First-principles data

interstitial carbon close to the interface of SiO$_2$ with the (1$\bar{1}$00) face of 4H-SiC, a-SiO$_2$, distance to interface 2 = 1.0 Å, q = +2: bonds to 1 C + 3 Si, q = -2: bonds to 1 C + 2 Si by DFT-r2SCAN (remark: one site in one model; one charge is only metastable; includes a wider rearrangement of the stack; the defect moves or rebonds away from this site; not converged with the cell's size; its depth differs with its charge; the same calculation in HSE06 missed its lab check) => +2/0 trap level above the valence band edge of 4H-SiC -0.15 eV, 0/-2 trap level above the valence band edge of 4H-SiC 3.33 eV